DFT results

compound; symmetry; system; method; remark; result
ordered In0.5Ga0.5S; #11; -; GGA-PBEsol; doubtful; static dielectric constant ε_0 15.4
AlB2N3; Imm2; -1% uniaxial strain along [010]; r²SCAN; -; "longest Al bond length in the first coordination shell 1.857 Å; average transverse strain 0.200 %"
MgLaPd2Ge2; #164; -; HSE; doubtful: it includes the strain energy of another functional's geometry; formation enthalpy -0.91 eV per atom
SrAu2In; #166; -; HSE; -; "electronic density of states near the Fermi level (within about 0.2 eV) 0.389 states/eV per atom; average Fermi velocity 10.36 10⁵ m/s"